First-principles data

Er2Al3N5 (erbium aluminum nitride) in Cmc2_1, orthorhombic; r2SCAN meta-GGA; volume 12.2 Å³/atom
Ca2Cu2Te3 (calcium copper telluride) in P-1, triclinic; r2SCAN meta-GGA; volume 27.1 Å³/atom